[HSE06] ordered Sr0.5Ca0.5TiO3 (P4/mmm), 2/2 superlattice (remark: doubtful: two programs disagree under PBEsol): extinction coefficient at 193 nm = 1.484